Computed values

SnO$_{2}$ in non-crystalline form, one Kr atom, solute at rest in its lowest-energy site in one amorphous cell, centred 1.86 Å from the nearest atom of the solute-free host, minimum solute–host separation r(Kr–O) = 2.63 Å; r²SCAN+rVV10 (remark: a learned potential made the glass); Bader charge of Kr: 0.00 e; largest displacement of an atom of the glass: 0.77 Å; strain energy of the glass: 1.21 eV